Formula & System & Method & Remark & Result \\
\hline
monoclinic HfO$_{2}$(001), hydroxylated, with 7.6 bridging OH groups per square nanometre & etch step *Hf + *OH + HI(g) → *Hf-I + H2O(g) (HI turning OH into H2O), 1.06 nm² surface cell & r2SCAN+rVV10 & - & Bader charge of the reacting O atom at the transition state -1.25 e; Bader charge of the reacting I atom at the transition state -0.22 e; Bader charge of the reacting H atom at the transition state 0.18 e \\
amorphous Si$_{3}$N$_{4}$ with 4.3 NH$_{2}$ and 4.3 NH per 100 Å² of surface & reaction [C5H7O2]* + RuCpEt(CO)2 → [C5H7O2]Ru(C5H5)Et(CO)* + CO (RuCpEt(CO)2 = dicarbonyl(cyclopentadienyl)(ethyl)ruthenium) at a full inhibitor layer of acetylacetone (enol) (bound by Hacac + NH2* → C5H7O2* + NH3; 3.4 per nm²), less one molecule per cell,, 1.16 nm² supercell & r2SCAN+rVV10 & an unconfirmed saddle; one patch of a glass that a learned potential made; the slab has a lower form & Bader charge of the reacting O atom at the transition state -1.18 e; Bader charge of the reacting Ru atom at the transition state 0.83 e; Bader charge of the reacting C atom at the transition state 1.11 e \\
SiOCH model surface of methylated a-SiO$_{2}$ (2.8 Si-CH$_{3}$/nm², 1.4 OH/nm²) & reaction [CHO2]* + Ru(tmm)(CO)3 → [CHO2]Ru(tmm)(CO)2* + CO (Ru(tmm)(CO)3 = tricarbonyl(trimethylenemethane)ruthenium) at a full inhibitor layer of HCOOH (bound by HCOOH + OH* → CHO2* + H2O; 1.4 per nm²), 1.45 nm² supercell & r2SCAN+rVV10 & an unconfirmed saddle; one patch of a glass that a learned potential made; the slab may have a lower form & Bader charge of the reacting O atom at the transition state -1.20 e; Bader charge of the reacting Ru atom at the transition state 0.89 e; Bader charge of the reacting C atom at the transition state 1.10 e \\
Cu2O(100) with 5.6 bridging OH per nm² (a model of copper's native oxide) & reaction O-H* + HfCp2Cl2 → O-Hf(C5H5)Cl2* + CpH (HfCp2Cl2 = dichlorobis(cyclopentadienyl)hafnium), 1.43 nm² cell & r2SCAN+rVV10 & - & Bader charge of the reacting O atom at the transition state -1.20 e; Bader charge of the reacting H atom at the transition state 0.33 e; Bader charge of the reacting Hf atom at the transition state 2.35 e \\
wz-CoO(0001) with 5.7 bridging OH nm⁻², as a model of the native oxide on cobalt & reaction O-H* + MoO2Cl2 → O-MoO2Cl* + HCl, 1.40 nm² supercell & r2SCAN+rVV10 & a structure isn't fully relaxed; other bonds change too & Bader charge of the reacting O atom at the transition state -1.26 e; Bader charge of the reacting H atom at the transition state 0.60 e; Bader charge of the reacting Mo atom at the transition state 2.59 e; Bader charge of the reacting Cl atom at the transition state -0.73 e \\
amorphous TiO$_{2}$ with 4.1 OH/nm² & reaction [C5H13O2Si]* + Ru(tmm)(CO)3 → [C5H13O2Si]Ru(tmm)(CO)2* + CO (Ru(tmm)(CO)3 = tricarbonyl(trimethylenemethane)ruthenium) at a full inhibitor layer of trimethoxy(propyl)silane (bound by Si(nPr)(OMe)3 + H* → SiC5H13O2* + CH4O; 2.0 per nm²), 1.46 nm² supercell & r2SCAN+rVV10 & an unconfirmed saddle; one patch of a glass that a learned potential made & Bader charge of the reacting O atom at the transition state -1.41 e; Bader charge of the reacting Ru atom at the transition state 0.89 e; Bader charge of the reacting C atom at the transition state 1.12 e \\
amorphous Al$_{2}$O$_{3}$ with 7.2 OH/nm² & reaction O-H* + Mo(NtBu)2(NMe2)2 → O-Mo(NtBu)2(NMe2)* + HNMe2 (Mo(NtBu)2(NMe2)2 = bis(tert-butylimido)bis(dimethylamido)molybdenum) at a full inhibitor layer of acetylacetone (enol) (bound by Hacac + OH* → C5H7O2* + H2O; 3.6 per nm²), 1.11 nm² supercell & r2SCAN+rVV10 & a surface atom is drawn up, over an unknown barrier; an unconfirmed saddle; one patch of a glass that a learned potential made; the slab has a lower form & Bader charge of the reacting O atom at the transition state -1.46 e; Bader charge of the reacting H atom at the transition state 0.56 e; Bader charge of the reacting Mo atom at the transition state 2.30 e; Bader charge of the reacting N atom at the transition state -1.18 e \\
hydroxylated monoclinic ZrO2(-111), with 4.5 bridging OH per nm² & reaction O-H* + HfCp2Me2 → O-Hf(C5H5)2Me* + CH4 (HfCp2Me2 = bis(cyclopentadienyl)dimethylhafnium), 1.33 nm² cell & r2SCAN+rVV10 & - & Bader charge of the reacting O atom at the transition state -1.29 e; Bader charge of the reacting H atom at the transition state 0.48 e; Bader charge of the reacting Hf atom at the transition state 2.26 e; Bader charge of the reacting C atom at the transition state -0.41 e \\
amorphous Ta$_{2}$O$_{5}$ with 4.7 OH/nm² & reaction Ru(dmbd)(CO)3 → Ru(dmbd)(CO)2* + CO (Ru(dmbd)(CO)3 = tricarbonyl(2,3-dimethylbutadiene)ruthenium), 1.27 nm² supercell & r2SCAN+rVV10 & one patch of a glass that a learned potential made; other bonds change too; the slab has a lower form & Bader charge of the reacting O atom at the transition state -1.21 e; Bader charge of the reacting Ru atom at the transition state 0.85 e; Bader charge of the reacting C atom at the transition state 1.16 e \\
bare Ru(0001) & reaction [C2H5O]* + Ru(dmbd)(CO)3 → [C2H5O]Ru(dmbd)(CO)2* + CO (Ru(dmbd)(CO)3 = tricarbonyl(2,3-dimethylbutadiene)ruthenium) at a full inhibitor layer of ethanol (bound by EtOH → C2H5O* + ½ H2; 5.7 per nm²), 1.57 nm² cell & r2SCAN+rVV10 & a spectator ligand has slipped on or left its metal; an unconfirmed saddle & Bader charge of the reacting O atom at the transition state -1.13 e; Bader charge of the reacting Ru atom at the transition state 0.86 e; Bader charge of the reacting C atom at the transition state 1.18 e \\
TiN(111), with a full layer of O in the places of the next N, and H on one O in three & reaction O-H* + Hf(NMe2)4 → O-Hf(NMe2)3* + HNMe2 (Hf(NMe2)4 = tetrakis(dimethylamido)hafnium) at a full inhibitor layer of trimethoxy(propyl)silane (bound by Si(nPr)(OMe)3 + H* → SiC5H13O2* + CH4O; 1.8 per nm²), 1.62 nm² cell & r2SCAN+rVV10 & an unconfirmed saddle & Bader charge of the reacting O atom at the transition state -1.17 e; Bader charge of the reacting H atom at the transition state 0.42 e; Bader charge of the reacting Hf atom at the transition state 2.49 e; Bader charge of the reacting N atom at the transition state -1.15 e \\
amorphous InGaZnO$_{4}$ with 6.9 OH/nm² & reaction O-H* + O-W(NtBu)2(NMe2)* → (O)2W(NtBu)2* + HNMe2 (later ligand exchange; following O-H* + W(NtBu)2(NMe2)2 → O-W(NtBu)2(NMe2)* + HNMe2; the grafted W is bonded to one O and one OH of the surface), 1.16 nm² surface cell & r2SCAN+rVV10 & one patch of a glass that a learned potential made & Bader charge of the reacting O atom at the transition state -1.28 e; Bader charge of the reacting H atom at the transition state 0.56 e; Bader charge of the reacting W atom at the transition state 2.63 e; Bader charge of the reacting N atom at the transition state -1.21 e \\